DFT results

- Ca<sub>2</sub>Pt<sub>3</sub>Sb (No. 166): DFT-PBEsol bulk elastic modulus 125 GPa
- PbSn<sub>4</sub>S<sub>5</sub> (No. 12): DFT-PBEsol bulk elastic modulus 60 GPa
- IrCu<sub>3</sub> (No. 221): SevenNet-0 (machine-learned potential) bulk elastic modulus 190 GPa
- ordered NaBr<sub>0.2</sub>I<sub>0.8</sub> (No. 139): DFT-PBEsol bulk elastic modulus 18 GPa